Formula & Space group & System & Theory & Result \\
\hline
HfO2 & I41/amd & on the lattice of TiO2 & DFT-PBEsol & average nearest-neighbor distance ⟨d_NN⟩ 1.923 Å; avg. NN distance at the Hf site (6 neighbors) 1.955 Å \\
pyrochlore Mn2In2O7 & - & spin-polarized, FM & SCAN & net magnetic moment μ 0.55 Bohr magnetons per atom \\
ordered GaP0.25Sb0.75 & P-43m & - & DFT-PBEsol & arithmetic mean of the Voigt and Reuss shear moduli 34.15 GPa; VRH Young's modulus 85.48 GPa; elastic stiffness c11 90.05 GPa; elastic stiffness c12 41.03 GPa; elastic stiffness c44 42.64 GPa \\
Y6FeNi & Pmc21 & - & DFT-PBE & largest single-site spin moment (m_max) 0.200 μB \\
B2 CoAl & Pm-3m & - & DFT-PBEsol & mean atomic volume 11.2 Å³ per atom \\
Pd2Pt4GeSi2 & Immm & +1.5% [010] uniaxial strain & DFT-PBE & calculated bandgap energy 0.00 eV \\
YRbOS & Pmm2 & - & DFT-PBEsol & lowest zone-center optical phonon frequency (negative if imaginary) 44.96 cm^-1; average high-frequency dielectric constant 3.601 \\
HgCs2O2 & I4/mmm & +1% equibiaxial strain in (001) & DFT-PBEsol & elastic strain energy 0.597 meV/atom; mean biaxial stress (tension positive) 0.313 GPa \\